Calculated properties

crystal & symmetry & functional & remark & result \\
\hline
ZrTi2Fe3 & P4/mmm & DFT (r2SCAN) & - & R at λ = 450 nm 48 %; R at λ = 550 nm 50 %; R at λ = 633 nm 51 %; R at λ = 650 nm 51 % \\
V$_7$Zn & R$\bar{3}$m & DFT (r2SCAN) & metallic, and in good metals electrons carry most of the heat & Pugh ratio (K/G) 2.48; longitudinal elastic wave velocity (v$_l$) 5.63 km s⁻¹; transverse elastic wave velocity v$_t$ 2.88 km s⁻¹; Debye-averaged speed of sound 3.23 km s⁻¹; θ$_D$ 405 K; minimum lattice contribution to the thermal conductivity 1.1 W/m·K \\